Relaxed structures from a DFT study of Cd on Al's site at the threading mixed (a+c) dislocation in AlN (P63mc)

They can include metastable forms and reference structures, such as a clean host or a free molecule. Learned potentials proposed many of the starting structures, and made any amorphous part.

The defect in the dipole's cell (Al335CdN336, charge -1), relaxed in r2SCAN:
672
Lattice="18.421 -18.8895 1.8583 18.7425 18.8895 -2.6399 0 0 9.9566" pbc="T T T"
N 22.886 11.658 -1.553
N 16.703 11.739 -1.475
Al 27.483 7.228 -1.426
N 19.826 11.695 -1.432
N 15.294 14.498 -1.372
Al 25.931 9.855 -1.276
N 18.459 14.414 -1.257
N 21.546 14.376 -1.288
Al 24.43 7.21 -1.08
Al 13.498 9.944 -1.143
Al 26.041 4.579 -1.037
Al 15.11 7.203 -0.994
Al 22.869 9.874 -1.004
Al 24.452 12.523 -1.027
N 17.3 17.143 -0.978
N 20.38 17.096 -0.985
Al 18.257 7.214 -0.881
Al 21.364 7.202 -0.908
Al 16.652 9.919 -0.941
Al 19.783 9.894 -0.894
Al 15.135 12.655 -0.937
Al 27.883 2.01 -0.754
Al 16.834 4.514 -0.792
Al 19.956 4.518 -0.762
Al 23.028 4.519 -0.834
Al 18.294 12.597 -0.801
Al 21.398 12.57 -0.829
Al 34.485 0.986 -0.66
Al 31.414 1.233 -0.657
Al 24.849 1.848 -0.665
Al 18.685 1.819 -0.57
Al 21.772 1.819 -0.591
Al 16.944 15.328 -0.612
Al 20.055 15.284 -0.586
Al 29.577 -0.495 -0.509
Al 23.595 -0.88 -0.365
Al 26.664 -0.809 -0.368
Al 18.891 18.011 -0.287
Al 25.462 -3.565 -0.088
Al 9.438 0.449 -0.069
Al 33.371 3.717 -0.092
N 31.793 4.64 -0.128
N 30.381 -4.289 -0.008
N 7.101 4.415 -0.013
Al 28.649 -3.453 0.133
Al 6.546 0.777 0.052
Al 3.486 0.869 0.054
Al 27.195 -6.241 0.203
Al 13.18 -3.683 0.234
N 28.933 4.626 0.341
N 8.841 7.102 0.31
Al 5.432 3.538 0.386
N 10.378 4.269 0.485
N 27.417 7.256 0.451
N 10.41 9.918 0.47
Al 30.357 -6.125 0.559
N 8.708 -4.661 0.626
Al 8.622 3.432 0.605
N 25.887 9.887 0.608
Al 11.763 -6.372 0.701
Al 7.199 6.209 0.704
N 11.967 7.116 0.661
N 7.163 -7.273 0.785
Al 30.476 3.833 0.797
N 26.019 4.564 0.841
N 24.404 7.214 0.807
N 13.521 9.943 0.773
N 32.634 -1.597 0.907
Al 28.997 6.4 0.854
N 15.125 7.191 0.918
N 22.843 9.89 0.888
N 24.403 12.563 0.861
Al 10.241 -9.007 0.966
Al 10.266 -3.88 0.992
N 13.679 4.41 0.97
Al 10.365 6.124 1.049
N 18.266 7.206 1.022
N 21.359 7.2 0.987
Al 27.463 9.008 1.028
N 16.662 9.92 0.966
N 19.775 9.901 1.005
N 15.154 12.663 0.972
Al 32.227 -3.414 1.1
N 27.929 1.936 1.13
N 16.854 4.494 1.116
N 19.97 4.505 1.138
N 23.033 4.508 1.059
N 18.283 12.612 1.101
N 21.366 12.596 1.067
Al 8.734 -6.41 1.195
N 5.811 -4.574 1.16
N 34.503 1.022 1.245
N 31.424 1.374 1.241
N 24.869 1.823 1.237
Al 11.939 8.973 1.205
N 12.503 1.61 1.334
N 15.609 1.761 1.321
N 18.705 1.8 1.333
N 21.792 1.801 1.31
Al 25.974 6.348 1.31
N 16.906 15.342 1.291
N 20.008 15.316 1.315
N 29.555 -0.551 1.365
Al 27.577 3.725 1.384
Al 13.556 6.257 1.425
Al 24.403 8.987 1.368
Al 13.516 11.783 1.368
N 7.788 -1.967 1.496
N 20.531 -0.909 1.545
N 23.612 -0.902 1.535
N 26.672 -0.846 1.527
Al 12.161 3.438 1.546
Al 22.924 6.305 1.548
Al 15.075 9.021 1.465
Al 22.903 11.653 1.536
N 4.717 -1.837 1.599
N 11.323 -1.329 1.636
N 14.357 -0.996 1.639
N 17.445 -0.919 1.577
Al 34.258 -0.808 1.593
Al 16.713 6.313 1.603
Al 19.837 6.31 1.64
Al 18.219 9.011 1.584
Al 21.328 8.988 1.554
Al 16.689 11.722 1.594
Al 19.823 11.683 1.647
N 18.848 18.048 1.612
N 22.33 -14.384 1.707
N 19.211 -14.333 1.715
Al 7.371 -3.748 1.722
N 22.353 -3.619 1.749
Al 15.322 3.581 1.724
Al 24.603 3.631 1.656
Al 15.258 14.45 1.69
N 19.252 -3.613 1.764
N 25.485 -3.596 1.82
Al 31.318 -0.521 1.763
N 9.413 0.482 1.793
Al 18.451 3.612 1.784
Al 21.546 3.61 1.763
N 33.421 3.772 1.795
Al 18.435 14.384 1.816
Al 21.531 14.355 1.795
Al 18.829 -17.977 1.927
N 16.133 -14.277 1.862
N 20.938 -11.682 1.868
N 24.086 -11.733 1.933
N 22.556 -9.017 1.94
N 20.946 -6.315 1.884
N 24.072 -6.32 1.93
N 16.179 -3.633 1.868
N 6.557 0.817 1.942
Al 26.472 0.987 1.896
Al 29.566 1.341 1.926
N 17.834 -11.642 1.956
N 19.436 -8.989 1.957
N 17.849 -6.305 1.964
Al 4.38 -3.645 1.973
N 28.673 -3.479 2.034
Al 14.13 0.833 2.015
N 3.51 0.895 1.953
Al 17.201 0.897 1.999
Al 20.288 0.905 1.986
Al 23.379 0.917 1.952
Al 33.045 1.993 2.025
N 16.347 -8.976 2.127
N 25.701 -9.025 2.067
N 27.223 -6.26 2.113
N 13.154 -3.757 2.101
Al 17.278 17.104 2.095
Al 20.352 17.071 2.092
Al 20.731 -15.294 2.204
N 14.748 -11.615 2.23
N 14.781 -6.339 2.182
Al 19.026 -1.802 2.219
Al 22.111 -1.8 2.199
Al 25.204 -1.765 2.217
Al 28.3 -1.633 2.226
Al 11.172 0.521 2.181
Al 17.653 -15.256 2.271
Al 15.953 -1.825 2.288
Al 9.487 -1.495 2.335
Al 6.335 -1.019 2.276
Al 3.23 -0.925 2.326
N 5.459 3.572 2.292
Al 19.371 -12.577 2.439
Al 22.476 -12.614 2.422
N 13.263 -8.969 2.432
Al 20.823 -4.506 2.388
Al 23.945 -4.496 2.417
Al 12.903 -1.968 2.397
Al 20.987 -9.9 2.512
Al 19.41 -7.198 2.528
Al 22.513 -7.209 2.504
N 30.407 -6.138 2.481
Al 17.747 -4.505 2.459
N 8.638 3.435 2.495
Al 16.303 -12.538 2.611
N 11.703 -11.587 2.648
Al 17.901 -9.88 2.611
Al 24.11 -9.927 2.562
Al 25.654 -7.192 2.615
N 11.713 -6.339 2.58
Al 27.124 -4.41 2.571
Al 2.022 1.803 2.647
N 30.406 3.726 2.565
N 7.229 6.226 2.614
Al 16.347 -7.202 2.691
Al 14.722 -4.552 2.653
Al 8.189 1.591 2.65
Al 5.106 1.743 2.652
N 28.935 6.391 2.723
Al 27.25 -9.944 2.76
N 10.191 -8.985 2.845
N 10.142 -3.657 2.763
Al 31.967 4.634 2.778
Al 14.834 -9.861 2.86
Al 28.802 -7.117 2.876
N 27.414 8.992 2.912
Al 13.26 -12.495 3.034
Al 13.296 -7.209 3.001
N 32.166 -3.448 2.975
Al 7.102 4.376 3.049
N 10.421 6.124 2.972
N 8.68 -6.356 3.074
Al 11.702 -4.553 3.097
Al 30.425 -4.298 3.08
N 11.973 8.959 3.122
Al 11.779 -9.847 3.245
N 27.499 3.662 3.242
N 25.924 6.315 3.198
N 13.584 6.241 3.335
N 24.365 8.97 3.257
N 13.542 11.787 3.285
Al 10.256 -7.243 3.442
N 12.144 3.448 3.438
Al 29.044 4.654 3.399
N 22.884 6.281 3.443
Al 8.81 7.09 3.37
N 15.092 9.016 3.376
N 21.309 8.981 3.45
N 22.887 11.658 3.426
N 34.224 -0.786 3.483
N 24.545 3.591 3.547
N 16.709 6.299 3.508
N 19.813 6.293 3.54
N 18.217 9.008 3.487
Al 10.382 9.914 3.532
N 16.704 11.736 3.503
N 19.827 11.692 3.546
N 7.274 -3.663 3.588
N 31.287 -0.544 3.63
N 15.301 3.56 3.631
Al 10.421 4.296 3.57
Al 27.481 7.247 3.563
N 15.294 14.492 3.605
Al 8.828 -4.622 3.743
N 18.417 3.587 3.688
N 21.5 3.579 3.662
Al 11.949 7.126 3.722
Al 25.931 9.86 3.702
N 18.463 14.404 3.72
N 21.547 14.375 3.69
N 18.852 -17.949 3.831
N 26.423 0.944 3.792
N 29.536 1.318 3.814
Al 13.498 9.943 3.835
Al 7.212 -7.256 3.881
N 4.315 -3.6 3.865
N 14.103 0.799 3.911
N 17.165 0.864 3.898
N 20.243 0.872 3.887
N 23.327 0.877 3.853
N 33.037 2.015 3.891
Al 26.068 4.578 3.947
Al 24.431 7.21 3.898
Al 32.628 -1.657 3.983
Al 13.656 4.452 4.031
Al 15.111 7.203 3.984
Al 16.652 9.918 4.037
Al 22.87 9.874 3.975
Al 24.453 12.524 3.952
Al 15.135 12.651 4.041
N 17.308 17.117 3.995
N 20.381 17.094 3.993
N 20.759 -15.269 4.105
N 18.984 -1.834 4.118
N 22.071 -1.834 4.1
N 25.167 -1.804 4.117
N 28.254 -1.691 4.116
N 11.153 0.552 4.056
Al 23.035 4.52 4.146
Al 18.258 7.213 4.097
Al 21.366 7.201 4.07
Al 19.784 9.892 4.085
Al 21.398 12.57 4.149
N 17.687 -15.225 4.163
N 15.912 -1.861 4.184
N 9.428 -1.385 4.238
N 6.279 -0.965 4.179
N 3.179 -0.88 4.227
Al 27.891 2.029 4.223
Al 16.835 4.514 4.187
Al 19.958 4.518 4.217
Al 18.296 12.592 4.178
N 19.38 -12.553 4.334
N 22.493 -12.591 4.324
Al 5.824 -4.597 4.257
N 20.794 -4.526 4.288
N 23.928 -4.519 4.324
N 12.883 -2.021 4.276
Al 34.499 0.957 4.323
Al 31.417 1.227 4.323
Al 24.85 1.849 4.321
N 20.985 -9.889 4.411
N 19.388 -7.203 4.424
N 22.506 -7.215 4.408
N 17.706 -4.529 4.352
Al 12.503 1.675 4.404
Al 15.593 1.792 4.395
Al 18.685 1.818 4.409
Al 21.773 1.819 4.388
Al 16.947 15.314 4.365
Al 20.055 15.282 4.392
N 16.308 -12.497 4.495
N 17.887 -9.863 4.503
N 24.123 -9.922 4.47
N 25.664 -7.205 4.528
N 14.662 -4.582 4.538
N 27.121 -4.445 4.487
Al 29.569 -0.485 4.501
N 8.14 1.654 4.541
N 1.986 1.846 4.547
Al 17.365 -17.032 4.557
N 16.308 -7.206 4.578
Al 7.736 -2.043 4.595
Al 20.513 -0.89 4.622
Al 23.595 -0.879 4.614
Al 26.665 -0.803 4.614
N 5.069 1.79 4.551
N 27.278 -9.955 4.677
N 14.805 -9.843 4.745
Al 4.685 -1.868 4.676
Al 11.292 -1.212 4.731
Al 14.344 -0.953 4.715
Al 17.43 -0.895 4.654
N 31.93 4.703 4.663
Al 18.887 18.009 4.688
Al 19.254 -14.368 4.791
Al 22.35 -14.414 4.779
N 28.833 -7.139 4.794
Al 19.24 -3.595 4.842
Al 22.335 -3.599 4.823
Al 33.464 3.682 4.792
Al 16.237 -14.297 4.947
N 13.248 -12.465 4.913
Al 20.951 -11.695 4.946
N 13.241 -7.227 4.886
Al 25.464 -3.562 4.891
Al 9.438 0.449 4.91
Al 17.873 -11.655 5.044
Al 24.079 -11.745 5.002
Al 19.446 -8.986 5.039
Al 22.55 -9.014 5.014
Al 17.855 -6.292 5.047
Al 20.939 -6.302 4.962
Al 24.055 -6.303 5.002
N 11.62 -4.629 4.966
N 30.382 -4.292 4.972
Al 16.179 -3.608 4.953
Al 6.547 0.776 5.031
Al 3.489 0.867 5.033
N 7.104 4.416 4.964
N 11.734 -9.854 5.123
Al 25.68 -9.023 5.135
Al 28.653 -3.449 5.117
Al 16.374 -8.972 5.209
Al 27.196 -6.24 5.182
Al 13.181 -3.682 5.212
N 28.943 4.72 5.231
Al 14.83 -11.615 5.316
N 10.199 -7.268 5.32
Al 14.802 -6.32 5.275
N 8.842 7.102 5.288
Al 5.436 3.538 5.364
N 27.423 7.275 5.445
N 10.411 9.918 5.448
Al 13.311 -8.982 5.53
Al 30.357 -6.127 5.538
N 10.379 4.269 5.464
N 8.709 -4.664 5.603
Al 8.624 3.432 5.584
Al 30.515 3.954 5.598
N 11.968 7.116 5.64
N 25.886 9.893 5.586
Al 11.767 -11.607 5.728
Al 11.766 -6.372 5.679
Al 7.201 6.209 5.683
N 7.163 -7.271 5.762
N 26.071 4.555 5.826
Al 29.01 6.434 5.847
N 24.409 7.212 5.784
N 13.521 9.943 5.752
N 24.403 12.565 5.839
Al 10.25 -9.014 5.941
N 32.628 -1.608 5.885
N 13.68 4.41 5.948
N 15.126 7.191 5.897
N 16.662 9.92 5.944
N 22.844 9.89 5.866
Al 10.267 -3.881 5.969
N 23.048 4.507 6.037
Al 10.366 6.124 6.028
N 18.268 7.206 6
N 21.363 7.199 5.966
Al 27.464 9.023 6.011
N 19.776 9.901 5.984
N 21.366 12.595 6.046
N 15.155 12.663 5.951
N 5.811 -4.574 6.138
Al 32.224 -3.417 6.077
N 27.926 1.949 6.093
N 16.855 4.494 6.095
N 19.975 4.504 6.117
N 18.283 12.613 6.08
Al 8.737 -6.413 6.173
N 34.553 0.944 6.214
N 31.487 1.322 6.213
N 24.871 1.819 6.217
Al 11.939 8.973 6.184
N 12.503 1.61 6.312
N 15.609 1.762 6.299
N 18.705 1.8 6.311
N 21.793 1.801 6.289
Al 25.982 6.343 6.283
Al 24.405 8.985 6.346
Al 13.516 11.784 6.346
N 16.905 15.345 6.272
N 20.008 15.316 6.293
N 29.548 -0.53 6.353
Al 27.678 3.748 6.386
Al 13.557 6.257 6.403
Al 15.075 9.021 6.443
N 17.33 -16.992 6.454
N 7.789 -1.968 6.474
N 20.531 -0.908 6.523
N 23.61 -0.902 6.513
N 26.668 -0.842 6.505
Al 12.162 3.438 6.524
Al 22.929 6.304 6.527
Al 21.33 8.988 6.532
Al 22.903 11.653 6.514
N 4.717 -1.837 6.577
N 11.324 -1.328 6.614
N 14.357 -0.995 6.617
N 17.445 -0.918 6.555
Al 34.261 -0.847 6.573
Al 24.631 3.63 6.627
N 33.64 3.604 6.587
Al 16.714 6.313 6.581
Al 19.839 6.31 6.618
Al 18.219 9.011 6.563
Al 16.689 11.722 6.573
Al 19.823 11.684 6.626
N 18.847 18.047 6.589
N 22.337 -14.383 6.682
N 19.232 -14.331 6.685
Al 7.372 -3.749 6.7
N 19.252 -3.612 6.742
N 22.353 -3.619 6.727
Al 31.297 -0.507 6.746
Al 15.323 3.581 6.702
Al 21.555 3.61 6.74
Al 15.257 14.45 6.668
N 16.2 -14.246 6.813
N 20.944 -11.68 6.845
N 16.18 -3.632 6.846
N 25.485 -3.594 6.798
N 9.413 0.482 6.771
Al 18.454 3.612 6.762
Al 18.434 14.387 6.795
Al 21.531 14.355 6.773
Al 18.835 -17.977 6.912
N 24.089 -11.732 6.911
N 17.848 -11.635 6.936
N 19.44 -8.985 6.936
N 22.558 -9.015 6.918
N 17.851 -6.301 6.941
N 20.948 -6.314 6.862
N 24.073 -6.319 6.908
N 6.558 0.816 6.92
N 3.513 0.895 6.932
Al 23.382 0.918 6.931
Al 26.494 1 6.864
Al 29.652 1.584 6.945
N 25.702 -9.024 7.045
Al 4.38 -3.645 6.952
N 28.673 -3.475 7.016
Al 14.13 0.833 6.993
Al 17.202 0.897 6.977
Al 20.289 0.906 6.964
Al 33.104 1.934 6.959
N 16.352 -8.966 7.098
N 27.223 -6.259 7.092
N 13.155 -3.756 7.079
Al 17.276 17.113 7.076
Al 20.351 17.072 7.068
Al 20.742 -15.293 7.182
N 14.792 -11.58 7.193
N 14.781 -6.336 7.16
Al 19.026 -1.801 7.197
Al 22.111 -1.8 7.177
Al 25.204 -1.761 7.194
Al 28.305 -1.615 7.195
Al 11.172 0.521 7.159
Al 17.683 -15.247 7.256
Al 15.953 -1.824 7.266
Al 9.488 -1.498 7.313
Al 6.335 -1.019 7.254
Al 3.229 -0.925 7.305
N 30.097 3.495 7.293
N 5.465 3.572 7.271
Al 19.381 -12.576 7.417
Al 22.48 -12.614 7.4
N 13.267 -8.965 7.416
Al 17.748 -4.503 7.437
Al 20.824 -4.505 7.366
Al 23.945 -4.495 7.395
Al 12.903 -1.967 7.375
Al 20.989 -9.899 7.489
Al 24.111 -9.927 7.54
Al 19.412 -7.196 7.506
Al 22.514 -7.208 7.482
N 30.407 -6.137 7.46
Al 27.124 -4.407 7.548
N 8.641 3.435 7.474
Al 16.323 -12.532 7.597
N 11.699 -11.571 7.592
Al 17.905 -9.874 7.588
Al 25.655 -7.191 7.592
N 11.713 -6.335 7.558
Al 14.722 -4.55 7.632
Al 8.19 1.591 7.629
Al 5.107 1.743 7.629
Al 2.024 1.805 7.624
N 7.23 6.226 7.592
Al 27.25 -9.944 7.738
Al 16.351 -7.196 7.668
N 10.141 -3.654 7.739
Cd 31.995 4.51 7.692
N 28.96 6.333 7.736
Al 14.848 -9.842 7.849
N 10.196 -8.981 7.821
Al 28.802 -7.117 7.854
N 27.415 8.983 7.894
Al 13.298 -12.432 7.969
Al 13.295 -7.205 7.981
N 32.166 -3.45 7.956
Al 7.105 4.376 8.028
N 10.421 6.124 7.95
N 8.681 -6.354 8.051
Al 11.702 -4.549 8.075
Al 30.422 -4.295 8.056
N 11.974 8.96 8.101
Al 11.781 -9.848 8.23
N 25.917 6.312 8.169
N 24.363 8.97 8.235
N 27.47 3.649 8.262
N 13.584 6.241 8.314
Al 8.811 7.09 8.349
N 13.542 11.789 8.263
Al 10.257 -7.241 8.42
N 12.143 3.448 8.416
Al 29.06 4.571 8.428
N 22.882 6.282 8.422
N 15.092 9.017 8.354
N 21.308 8.982 8.428
N 34.219 -0.78 8.47
N 24.529 3.586 8.518
Al 10.421 4.295 8.548
N 16.709 6.299 8.487
N 19.812 6.294 8.518
N 18.217 9.009 8.466
Al 10.382 9.915 8.51
N 7.274 -3.662 8.566
N 31.291 -0.544 8.621
N 15.3 3.56 8.609
N 21.495 3.578 8.638
Al 8.828 -4.621 8.721
N 18.415 3.587 8.665
Al 11.949 7.126 8.7
N 18.863 -17.954 8.811
N 4.314 -3.599 8.844
N 23.325 0.875 8.833
N 26.422 0.935 8.773
N 29.542 1.318 8.834
Al 7.212 -7.252 8.86
N 14.103 0.799 8.889
N 17.165 0.864 8.877
N 20.242 0.872 8.865
N 33.023 2.048 8.866
Al 32.63 -1.661 8.955
N 11.153 0.552 9.034
Al 13.656 4.452 9.009
N 20.777 -15.268 9.084
N 17.741 -15.225 9.147
N 18.984 -1.834 9.096
N 22.07 -1.835 9.078
N 25.165 -1.808 9.097
N 28.254 -1.695 9.095
Al 5.823 -4.595 9.235
N 15.912 -1.861 9.163
N 9.428 -1.385 9.216
N 6.278 -0.965 9.157
N 3.178 -0.88 9.206
N 19.386 -12.552 9.315
N 22.496 -12.59 9.303
N 17.707 -4.527 9.33
N 20.794 -4.527 9.266
N 23.927 -4.52 9.303
N 12.883 -2.021 9.254
N 20.988 -9.888 9.389
N 24.123 -9.921 9.448
N 19.389 -7.203 9.402
N 22.506 -7.215 9.386
Al 12.503 1.675 9.382
Al 15.593 1.792 9.373
Al 17.364 -17.032 9.521
N 16.306 -12.512 9.486
N 17.888 -9.864 9.481
N 25.664 -7.206 9.506
N 14.661 -4.582 9.516
N 27.118 -4.447 9.465
N 8.139 1.654 9.52
N 1.982 1.846 9.525
N 5.067 1.79 9.529
N 16.312 -7.2 9.557
Al 7.735 -2.043 9.573
Al 17.429 -0.895 9.632
Al 20.512 -0.889 9.6
N 27.278 -9.955 9.655
N 14.821 -9.825 9.734
Al 4.684 -1.868 9.654
Al 11.292 -1.212 9.709
Al 14.343 -0.954 9.693
Al 19.275 -14.366 9.775
Al 22.357 -14.414 9.759
N 13.227 -12.296 9.798
N 28.833 -7.138 9.773
Al 19.24 -3.594 9.82
Al 22.334 -3.599 9.801
Al 16.253 -14.326 9.919
Al 20.954 -11.694 9.924
N 13.238 -7.225 9.865
Al 20.94 -6.302 9.94
N 11.618 -4.627 9.944
Al 16.179 -3.608 9.931
Al 17.871 -11.658 10.02
Al 24.081 -11.744 9.981
Al 19.447 -8.987 10.017
Al 22.551 -9.013 9.993
Al 17.857 -6.289 10.026
Al 24.055 -6.304 9.981
N 11.712 -9.844 10.112
Al 25.681 -9.023 10.113
Al 16.382 -8.964 10.193
Al 14.821 -11.608 10.293
N 10.193 -7.263 10.299
Al 14.802 -6.321 10.253
Al 13.306 -8.985 10.503
Al 11.78 -11.605 10.721
N 17.324 -16.995 11.425
